Simulation summary

Task: estimate the PBEsol on HSE06 geometries result for a substitutional F impurity at the O site complexed with a substitutional Hf impurity at the Al site in α-aluminium oxide (charge -1, spin 1/2, about C1 symmetry, nucleus: Al with 1 F at 1.76 Å and 5 O at 1.93 to 2.01 Å, 3.01 Å from the atom with the most spin).
Answer: quadrupole coupling constant C_Q(²⁷Al) -4.58 MHz and site spin magnetisation (Voronoi-cell integration) 0.070 electrons

Q: What does hybrid DFT (HSE06) give for O on N's site next to S on N's site in wurtzite AlN (space group P63mc) (charge +1, spin 1/2, about C1 symmetry, nucleus: Al with 4 N at 1.87 to 1.89 Å, 5.01 Å from the atom with the most spin) (remark: this charge is never the stable one)?
A: The quadrupole coupling constant C_Q(²⁷Al) is 1.58 MHz, the asymmetry parameter η is 0.87, the site spin magnetisation (Voronoi-cell integration) is 0.011 electrons, the net s-electron spin within the atom's projector augmented-wave sphere is 0.003 electrons, the site-projected net spin of p character (PAW sphere) is 0.004 electrons and the integrated d spin density inside the atomic PAW sphere is 0.001 electrons.

Q: What does r2SCAN on HSE06 geometries give for a substitutional Al impurity at the Ga site complexed with a substitutional Ti impurity at the Ga site in monoclinic gallia (charge 0, spin 1/2, on the Ga site with 6 O at a mean 2.00 Å and the Ga site with 6 O at a mean 2.00 Å, about C1 symmetry, nucleus: Al with 6 O at 1.87 to 2.00 Å, part of the defect, 3.04 Å from the atom with the most spin)?
A: The quadrupole coupling constant C_Q(²⁷Al) is -1.72 MHz and the site spin magnetisation (Voronoi-cell integration) is 0.005 electrons.

Q: What does PBEsol on HSE06 geometries give for a substitutional Al impurity at the Zr site complexed with a H interstitial defect in m-zirconium oxide (charge +1, spin 1/2, about C1 symmetry, nucleus: Al with 6 O at 1.88 to 2.17 Å, part of the defect, 2.95 Å from the atom with the most spin) (remark: a lower, rearranged state exists)?
A: The quadrupole coupling constant C_Q(²⁷Al) is 6.62 MHz and the site spin magnetisation (Voronoi-cell integration) is -0.002 electrons.